First-principles data

With PBEsol+DMFT, we obtain for CoCuAl (space group I4mm) (at 8 GPa) a largest paramagnetic-state d-shell local moment at long times of 0.154 μ_B, a highest instantaneous on-site magnetic moment of the d electrons of 1.349 μ_B and a quasiparticle mass renormalization of 1.330.
Calculations on Rb₂AgP (space group Cmcm) with MS-PBEl yield a V/N of 33.0 Å³/atom.
With r2SCAN, we obtain for MgPb₃S₂Se₂ (space group R3̄m) a hole effective mass mh* harmonically averaged over directions of 0.214 m_e.
Calculations on Cd₅Hg₂Se₇ (space group R3m) with HSE06 yield a calculated E_gap of 0.80 eV.